Calculated properties

When Ag3NiF7 (C2/m) is calculated with HSE06, the sizes of the largest moments within atomic spheres (Ni) is 1.71 μB and the sizes of the largest moments within atomic spheres (Ag) is 0.58 μB. When monoclinic NaMnI4 (C2/m) is calculated with HSE06, the sizes of the largest moments within atomic spheres (Mn) is 4.34 μB and the sizes of the largest moments within atomic spheres (I) is 0.12 μB. When C10H12Cl2CuN4O2 (P-1) is calculated with HSE06, the sizes of the largest moments within atomic spheres (Cu) is 0.68 μB. We ran HSE06 on triclinic Cu2NiPSe4 (P1) and found that its sizes of the largest moments within atomic spheres (Ni) is 0.91 μB. We ran HSE06 on monoclinic CrGe2F6 (C2/c) and found that its sizes of the largest moments within atomic spheres (Cr) is 3.12 μB. We ran HSE06 on monoclinic MgVN2 (P2/c) and found that its sizes of the largest moments within atomic spheres (V) is 0.77 μB. When rhombohedral K3Ce3PuO8 (R-3m) is calculated with HSE06, the sizes of the largest moments within atomic spheres (Pu) is 3.64 μB and the sizes of the largest moments within atomic spheres (Ce) is 0.94 μB. We ran HSE06 on Sr2CrAmO6 (P21/c) and found that its sizes of the largest moments within atomic spheres (Am) is 4.08 μB and its sizes of the largest moments within atomic spheres (Cr) is 2.40 μB. We ran HSE06 on trigonal Tl2IrF6 (P-3m1) and found that its sizes of the largest moments within atomic spheres (Ir) is 0.54 μB. We ran HSE06 on orthorhombic CuMo3O10·H2O (Pnma) and found that its sizes of the largest moments within atomic spheres (Cu) is 0.79 μB. We ran HSE06 on CoCmO3 (R-3c) and found that its sizes of the largest moments within atomic spheres (Cm) is 6.42 μB. We ran HSE06 on triclinic MgFeP2O7 (P-1) and found that its sizes of the largest moments within atomic spheres (Fe) is 3.38 μB. When triclinic La2MgMoO6 (P-1) is calculated with HSE06, the sizes of the largest moments within atomic spheres (Mo) is 1.04 μB. As measured, MnSO4 (CrVO4 type) has an ordered moment of 4.8 μB (for Mn, neutron diffraction). When triclinic MnSO4 (manganese sulfate) (P-1) is calculated with HSE06, the sizes of the largest moments within atomic spheres (Mn) is 4.29 μB. When MgSc2MoO6 (P1) is calculated with HSE06, the sizes of the largest moments within atomic spheres (Mo) is 1.05 μB. We ran HSE06 on cubic CrV2O7 (Pa-3) and found that its sizes of the largest moments within atomic spheres (Cr) is 1.65 μB. We ran HSE06 on tetragonal K3NiO2 (P41212) and found that its sizes of the largest moments within atomic spheres (Ni) is 0.90 μB. We ran HSE06 on triclinic CaBi15Ti12O48 (P1) and found that its sizes of the largest moments within atomic spheres (O) is 0.19 μB and its sizes of the largest moments within atomic spheres (Bi) is 0.10 μB. We ran HSE06 on HfVCl6 (P-31c) and found that its sizes of the largest moments within atomic spheres (V) is 2.47 μB. We ran HSE06 on rhombohedral Cs2InW3O12 (R-3m) and found that its sizes of the largest moments within atomic spheres (O) is 0.11 μB. When cubic Mn2Am2O7 (Fd-3m) is calculated with HSE06, the sizes of the largest moments within atomic spheres (Am) is 5.19 μB and the sizes of the largest moments within atomic spheres (Mn) is 2.96 μB. We ran HSE06 on triclinic KSn2MoF8 (P-1) and found that its sizes of the largest moments within atomic spheres (Mo) is 1.75 μB. We ran HSE06 on monoclinic MnO(SO4) (C2/c) and found that its sizes of the largest moments within atomic spheres (Mn) is 2.31 μB. We ran HSE06 on rhombohedral Rb2YOs3O12 (R-3m) and found that its sizes of the largest moments within atomic spheres (Os) is 0.28 μB and its sizes of the largest moments within atomic spheres (O) is 0.12 μB.